Calculated properties

Within DD-PBE0 on HSE06 geometries, N on O's site next to Si on Zr's site in monoclinic ZrO2 (P21/c) (charge +2, spin 1/2, on the O site with 3 Zr at a mean 2.09 Å, about C1 symmetry, nucleus: Zr with 7 O at 2.04 to 2.33 Å, 4.4 Å from the atom with the most spin) is found to have a ⁹¹Zr nuclear quadrupole coupling constant (NQCC) of -34.0 MHz and a spin density integrated over the atom's Voronoi cell of 0.004 electrons.
Oxygen-site nitrogen adjacent to hafnium-site tungsten in HfZrO₄ (Pc, no. 7) (polar orthorhombic phase, Hf and Zr in alternate (001) planes, charge -1, spin 1, on the O site with 2 Hf and 2 Zr at a mean 2.19 Å, about C1 symmetry, nucleus: Zr with 7 O at 2.04 to 2.25 Å, 3.44 Å from the atom with the most spin) was studied in DD-PBE0 on HSE06 geometries (remark: not checked against measurements), where its ⁹¹Zr nuclear quadrupole coupling constant (NQCC) equals 18.4 MHz.